DFT results

| Crystal | System | Functional | Remark | Vacuum potential energy step change from the unmodified surface, relative to the deep-slab potential [eV] |
|---|---|---|---|---|
| rearranged amorphous SiO₂ with free OH groups after adsorption of 2.8 HCl/nm² | 1.45 nm² slab cell | rev-vdW-DF2//r2SCAN+rVV10 | a rebuilt layer, which a real surface needn't reach; one patch of a glass that a learned potential made | 0.31 |
| (11-20) face of 4H-SiC, initially bare, after uptake of 14.9 F per square nanometre | 1.07 nm² slab cell | RPBE//r2SCAN+rVV10 | a rebuilt layer, which a real surface needn't reach; r2SCAN+rVV10 missed its lab check on level shifts | 1.91 |
| diamond(100)-(2×1), with one H on each dimer atom, after replacing 1.0 H per nm² by F | 1.01 nm² slab cell | RPBE//r2SCAN+rVV10 | r2SCAN+rVV10 missed its lab check on level shifts | 0.29 |
| (10-10)-oriented β-phase Si₃N₄ with 3 Br in place of each of 3.0 N atoms per nm² of its originally bare surface | 1.32 nm² slab cell | HSE06//r2SCAN+rVV10 | a rebuilt layer, which a real surface needn't reach; this coverage is unstable against its neighbours, or a lower structure was missed | -0.22 |